Calculated properties

At the DFT (PBEsol) level, Mg$_{2}$HgSeTe$_{2}$ (I$\bar{4}$m2) shows a lowest ω$_{opt}$(Γ) (< 0 if imaginary) of 28.51 cm-1.
At the DFT (PBEsol) level, an isolated sheet of ReSSe shows a ⟨d$_{NN}$⟩ of 2.431 Å, a thickness excluding van der Waals radii of 3.442 Å, an a-axis length of 3.066 Å and an average of the 6 shortest interatomic distances from the Re site of 2.472 Å.
At the DFT (PBEsol) level, Sc$_{2}$InGaSe$_{6}$ (R3) shows a lowest ω$_{opt}$(Γ) (< 0 if imaginary) of 60.85 cm-1.
According to DFT (PBEsol), Mg$_{5}$ZnO$_{6}$ (P31m) (+2% biaxial strain parallel to (10$\bar{1}$0)) (remark: doubtful) has a direction-averaged hole mass m$_{h}$ (harmonic mean) of 1.408 m_e.
According to r2SCAN meta-GGA, GeSiO$_{4}$ (Ima2) (3 GPa) has a volume of 15.6 Å3/atom.
According to vdW-DF-cx, an isolated sheet of TaRe$_{2}$S$_{5}$Se has a N(E) within ~0.2 eV of E$_{F}$ of 0.399 states/eV per atom.
As measured, MnSb (P63/mmc) has an ordered moment of 3.3 μB (NiAs type, powder, for Mn, 293 K, magnetic form factor extrapolated to zero scattering vector, neutron diffraction). According to DFT (PBEsol), manganese antimonide (MnSb) (P6$_{3}$/mmc) (starting from the P63/mmc structure) has a N(E) within ~0.4 eV of E$_{F}$ of 0.820 states/eV per atom, a near-E$_{F}$ spin polarization of -30.87 % and a highest spin moment of any atom of 2.884 μB.
According to DFT (PBEsol), perovskite Ti$_{3}$AlC (2 GPa) has a N(E) within ~0.2 eV of E$_{F}$ of 0.572 states/eV per atom, a free-carrier plasma energy averaged over all directions of 3.147 eV and a direction-averaged resistivity scaling figure of merit (ρ$_{0λ}$) of 15.79 10⁻¹⁶ Ω m².